Calculated properties

crystal  symmetry  case  theory  remark  formation energy from the elements [eV per atom]
La₂Pd₃IrGa₄  P4mm, tetragonal  -  PET-MAD-S 1.6 (machine-learned potential)  -  -0.9
AgLi  P4/mmm  -  PET-OMat-S (machine-learned potential)  -  -0.2
LiNbO₂S  Cc, monoclinic  -  GGA-PBE  -  -1.9
CdZnS₂  P3m1, trigonal  -  GGA-PBEsol  -  -0.7
Hf₄Nb  P-3m1, trigonal  -  LDA  -  0.1
W₄S₃Se₅  Cm, monoclinic  Cm site ordering, fraction of unlike pairs = 55%  PBE+D3(BJ)  -  -0.7
MgCdSSe  Pmm2, orthorhombic  -  r²SCAN  -  -1.2
BaPS3  P21/c  -  GGA-PBE  doubtful: it includes the strain energy of another functional's geometry  -1.2
SbAuNiSn  P3m1, trigonal  -  PET-OMat-S (machine-learned potential)  -  -0.2
Cu₄Br₃Cl  Pm-3m, cubic  -  GGA-PBE  -  -0.2
SnBi₂Te₄  -  2D form  r2SCAN+SOC  doubtful: it includes the strain energy of another functional's geometry  -0.2
Al₃As₂Sb  P3m1, trigonal  -  GGA-PBE  -  -0.4